Computed values

According to r²SCAN, Ba5LaO6 (space group No. 12) has an unscreened Drude plasma frequency ħω_p of 2.70 eV, a minimum Drude plasma frequency over polarization directions of 2.43 eV, a lowest plasmon energy ħω_pl of 1.51 eV, an energy width of the transparent range above the plasmon of 3.13 eV, a solar energy absorption of an opaque layer of 68 % and a daylight transmission at 10 nm thickness of 98 %.